DFT results

Q: What does PBEsol ΔSCF on r2SCAN+rVV10 geometries give for an O atom (in C10H10O3Y; bonded to 2 O) of the adsorbed product of the step O-Y(C5H5)2* + O3 → O-Y(C5H5)(C5H5O3)* (earlier: YCp3 binds at O-H and loses Cp as CpH) on hydroxylated α-cristobalite SiO2(101) (single silanols, 4.9 OH/nm²) (surface coverage 0.61 nm⁻²) (remark: its lab check passed, but had no case like this; the product may have lower forms; less sure, as electrons probably drifted into a level that the hole pulls down)?
A: The O 1s binding energy (referenced to the vacuum level of the adsorbate-free surface, calibrated to one measured line) is 539.93 eV and the O 1s chemical shift referenced to the substrate's own O 1s line is 1.99 eV.

Q: What does PBEsol ΔSCF on r2SCAN+rVV10 geometries give for an O atom (in C4H10AlO; bonded to C and Al, and to Hf of the surface) of the adsorbed product of the step O-H* + AlMe2(OiPr) → O-AlMe(OiPr)* + CH4 on hydroxylated monoclinic HfO2(-111), with 2.3 terminal OH, 2.3 bridging OH and 2.3 H2O per nm² (coverage 0.76 per nm²) (remark: its lab check passed, but had no case like this; the product may have lower forms)?
A: The O 1s binding energy (referenced to the vacuum level of the adsorbate-free surface, calibrated to one measured line) is 536.61 eV and the O 1s chemical shift referenced to the substrate's own O 1s line is 1.72 eV.

Task: estimate the PBEsol ΔSCF on r2SCAN+rVV10 geometries result for a surface O atom (bonded to 2 Zn, and to Sn of the adsorbate; 0.2 Å above the adsorbate-free surface's top heavy atom) beside the adsorbed product of the step O-H* + Sn(OMe)4 → O-Sn(OMe)3* + MeOH on hydroxylated wurtzite ZnO(0001), with 5.6 bridging OH per nm² (coverage 0.92 per nm²) (remark: its lab check passed, but had no case like this; the slab has an unscreened polarization field; the slab's own field lowers the top's lines by roughly 0.2 eV against the substrate's; the product may have lower forms).
Answer: O 1s binding energy (referenced to the vacuum level of the adsorbate-free surface, calibrated to one measured line) 532.91 eV and O 1s chemical shift referenced to the substrate's own O 1s line -0.61 eV

Task: estimate the r2SCAN ΔSCF on r2SCAN+rVV10 geometries result for a surface O atom (bonded to 2 Ti; 3.5 Å below the adsorbate-free surface's top heavy atom) beside intact adsorbed acetylacetone (enol) on fluorinated anatase TiO2(101) slab with F densities of 5.2 nm⁻² (terminal) and 5.2 nm⁻² (bridging) (surface coverage 0.86 nm⁻²) (remark: its lab check passed, but had no case like this; a bond of the surface opens).
Answer: O 1s binding energy (referenced to the vacuum level of the adsorbate-free surface, calibrated to one measured line) 537.00 eV, O 1s chemical shift referenced to the substrate's own O 1s line -0.34 eV, initial-state component of the O 1s binding energy shift with respect to the substrate line -0.31 eV and final-state relaxation term in BE(O 1s) − BE(substrate O 1s) -0.03 eV